Calculated properties

rock-salt HfN by GGA-PBE => density of states within about 0.2 eV of the Fermi energy 0.297 states/eV per atom, ⟨v_F⟩ 11.13 10⁵ m/s
(10-10)-oriented In4Li5 surface (P-3m1), 8.2 Å film by r²SCAN (remark: doubtful: the cells may differ in a second way, such as a distortion that only some of them made, so their differences needn't come from the stated change) => density of states within about 0.2 eV of the Fermi energy 0.296 states/eV per atom
θ-TaN (P-6m2), (11-20) surface, 8.8 Å film by LDA (VWN) => density of states within about 0.2 eV of the Fermi energy 0.513 states/eV per atom
SnTiS4 (C2/m), two-dimensional crystal, 2 layers by DFT-LDA (remark: doubtful) => density of states within about 0.2 eV of the Fermi energy 0.184 states/eV per atom
Re2Cr (P-3m1), (0001) surface, 6.6 Å film by GGA-PBEsol (remark: doubtful) => density of states within about 0.2 eV of the Fermi energy 0.758 states/eV per atom
(001)-oriented bcc In surface, 9.5 Å film by revPBE => density of states within about 0.2 eV of the Fermi energy 0.452 states/eV per atom
LaCu2 (P6/mmm), (11-20) surface, 8.6 Å film by GGA-PBE => density of states within about 0.2 eV of the Fermi energy 0.799 states/eV per atom
(001)-oriented MnP-type NiSi surface, 8.3 Å film by r²SCAN => density of states within about 0.2 eV of the Fermi energy 0.443 states/eV per atom
(010)-oriented orthorhombic PtSi surface (Pnma), 5.4 Å film by DFT-LDA => density of states within about 0.2 eV of the Fermi energy 0.406 states/eV per atom
(110)-oriented Mo6C5 surface (C2/m), 4.4 Å film by GGA-PBEsol => density of states within about 0.2 eV of the Fermi energy 0.812 states/eV per atom
NbMn, (010) film, about 11 Å thick ({110} on the underlying cubic axes), with Fe for the outermost Mn by GGA-PBE => density of states within about 0.2 eV of the Fermi energy 1.004 states/eV per atom, spin polarization ratio near the Fermi energy 18.06 %, largest on-site spin moment 1.599 μ_B
(110)-oriented L21 Co2CrSi surface, 5.9 Å film by optB88-vdW => density of states within about 0.2 eV of the Fermi energy 1.155 states/eV per atom, spin polarization ratio near the Fermi energy 49.37 %, largest on-site spin moment 2.555 μ_B
BaSi2 (I41/amd), (110) surface, 6.6 Å film by GGA-PBE => density of states within about 0.2 eV of the Fermi energy 0.441 states/eV per atom
Ca2CuO2Cl2 (I4/mmm), (100) surface, 3.8 Å film by GGA-PBEsol => density of states within about 0.2 eV of the Fermi energy 0.204 states/eV per atom
(11-20)-oriented MoZrN2 surface (P-6m2), 6.0 Å film by rev-vdW-DF2 => density of states within about 0.2 eV of the Fermi energy 0.894 states/eV per atom
(111)-oriented Sn2Au surface (Fm-3m), 3.9 Å film by revPBE => density of states within about 0.2 eV of the Fermi energy 0.560 states/eV per atom
(010)-oriented NiPdSi2 surface (Pmc21), 5.9 Å film by GGA-PBE => density of states within about 0.2 eV of the Fermi energy 0.570 states/eV per atom
Zr2Al (I4/mcm), (101) surface, 8.5 Å film by GGA-PBE => density of states within about 0.2 eV of the Fermi energy 1.192 states/eV per atom
(010)-oriented cementite-type Pd3P surface, 3.7 Å film by GGA-PBEsol => density of states within about 0.2 eV of the Fermi energy 0.770 states/eV per atom
(110)-oriented Al3NiRu surface (I4mm), 8.6 Å film by r²SCAN => density of states within about 0.2 eV of the Fermi energy 0.399 states/eV per atom
Ta2CAl (R-3m) by MS2 => density of states within about 0.2 eV of the Fermi energy 0.641 states/eV per atom, ⟨v_F⟩ 4.148 10⁵ m/s
(010)-oriented GaIn2 surface (Fmmm), 4.8 Å film by GGA-PBEsol (remark: doubtful) => density of states within about 0.2 eV of the Fermi energy 0.644 states/eV per atom
(010)-oriented ordered MnP0.5As0.5 surface (Pmc21), 11.8 Å film by GGA-PBEsol => density of states within about 0.2 eV of the Fermi energy 0.613 states/eV per atom, spin polarization ratio near the Fermi energy -7.23 %, largest on-site spin moment 2.679 μ_B
(100)-oriented Mo5W surface (P2/m), 10.8 Å film by DFT-LDA => density of states within about 0.2 eV of the Fermi energy 0.610 states/eV per atom
ReTiSi (P-62m) by GGA-PBE => density of states within about 0.2 eV of the Fermi energy 0.237 states/eV per atom
W2V, (001)-oriented slab, about 13 Å thick ({110} on the underlying cubic axes) by DFT-LDA => density of states within about 0.2 eV of the Fermi energy 0.711 states/eV per atom
Al3Li, (111)-oriented slab, about 12 Å thick by PBE+D3 (remark: doubtful) => density of states within about 0.2 eV of the Fermi energy 0.395 states/eV per atom
(100)-oriented NiCoSi4 surface (C2/m), 12.3 Å film by DFT-LDA => density of states within about 0.2 eV of the Fermi energy 0.266 states/eV per atom
(100)-oriented TiAsTe surface (Immm), 5.3 Å film by DFT-LDA (remark: doubtful) => density of states within about 0.2 eV of the Fermi energy 0.569 states/eV per atom
(100)-oriented Al4Ti surface (C2/m), 3.6 Å film by r2SCAN+rVV10 => density of states within about 0.2 eV of the Fermi energy 0.867 states/eV per atom
(10-10)-oriented delta′-NbN surface (P63/mmc), 7.7 Å film by GGA-PBEsol => density of states within about 0.2 eV of the Fermi energy 0.489 states/eV per atom
(100)-oriented AlNi2Sb surface (Pmn21), 7.7 Å film by GGA-PBE => density of states within about 0.2 eV of the Fermi energy 0.477 states/eV per atom